Within PET-OMat-S (machine-learned potential), C2MoV (No. 164) is found to have a C44 of 207.9 GPa, a Voigt-Reuss-Hill Poisson ratio ν_VRH of 0.248, a polycrystalline longitudinal elastic wave velocity vl of 8.765 km/s, a vt (polycrystal) of 5.072 km/s and an elastic-constant Debye temperature TD of 779.8 K.
a (110)-oriented Pb4S5Sn surface (No. 87) (13.1 Å thin film) was studied in HISS, where its calculated Eg^dir equals 1.926 eV.
Within LDA, the (100) surface of Ti5IrGa2 (I4/mmm) (11.3 Å film) is found to have a DOS within ~0.2 eV of EF of 1.118 states/eV per atom.
rhombohedral LaFeO3 (R-3c) was studied in PBEsol, where its net spin moment equals 0.58 μB/atom. As measured, LaFeO3 (orthorhombic perovskite, Pnma) has a saturation moment per atom of 0.0088 μB (single crystal, in a saturating field, weak ferromagnetic moment of canted antiferromagnet, bulk).
Within r²SCAN, As2In8PSb5 (No. 8) is found to have a ΔE_mix vs. Cm In8P3Sb5 and Cm In8As3Sb5 of 0.309 meV atom⁻¹.
Within r²SCAN, Si substituting for Al in Fe2CoAl (F-43m) (1 in 8) is found to have a DOS within ~0.4 eV of EF of 0.745 states/eV per atom, a degree of spin polarisation around EF of -51.42 %, a total spin magnetic moment of the cell of 48.57 μ_B and a maximum local spin moment of 2.826 μ_B.
A nanosheet of Se8SnTaZr2 (No. 6) (1L) was studied in rev-vdW-DF2 (remark: doubtful: it includes the strain energy of another functional's geometry), where its E_form equals -0.84 eV atom⁻¹.
Pb3Cd2S5 (C2/m) was studied in r²SCAN, where its E_form equals -0.67 eV atom⁻¹.
a (010)-oriented Ag5AuZn6 surface (No. 65) (19.7 Å thin film) was studied in PBEsol, where its specific surface energy equals 1.07 J/m2.
Within mBEEF, Ag2Ga6La4PdPt7 (No. 121) (remark: doubtful: it includes the strain energy of another functional's geometry) is found to have a ΔE_mix vs. P-4m2 La2Pd4AgGa3 and P-4m2 La2Pt4AgGa3 of -4.741 meV atom⁻¹.
a (100)-oriented Pb2SSe2Sn surface (No. 44) (8.5 Å thin film) was studied in LDA (remark: doubtful: it includes the strain energy of another functional's geometry), where its specific surface energy equals 0.43 J/m2.
Within TM, the (001) surface of In2S2Se (C2/c) (8.9 Å film) is found to have an electron affinity of 4.52 eV.
Ag5Bi4LiSc2 (No. 12) was studied in PBEsol, where its ΔE_mix vs. P-3m1 Li3ScBi2 and P-3m1 Ag3ScBi2 equals -11.54 meV atom⁻¹.
Within r²SCAN, a neutral Y-on-Pt antisite defect in Al3Pt2Y (No. 164) (relative to the pure elements, supercell of 54 atoms) is found to have a formation enthalpy of 3.42 eV.
Ru substituting for Cu in spinel GeCu2O4 (I41/amd) (1 in 8) was studied in r²SCAN, where its length of lattice vector a equals 5.623 angstrom, its lattice parameter c equals 9.741 angstrom, its doped-site bond distance d_avg, averaged over the 4 nearest neighbours equals 2.003 angstrom and its ΔV_atom/V_atom equals 1.529 %.
Within r²SCANh, Bi substituting for Sb in U3Pd3Sb4 (I-43d) (1 in 16) is found to have a calculated maximum bandgap in the neighbourhood of the Fermi energy of 0.837 eV, a calculated gap between the highest occupied and lowest unoccupied levels of 0.837 eV, a total spin magnetic moment of the cell of 24 μ_B and a maximum local spin moment of 2.083 μ_B.